Computed values

In2Pt in Fm-3m, no. 225
functional: LDA
near-Fermi-level density of states (DOS, window half-width ≈ 0.4 eV): 0.428 states/eV per atom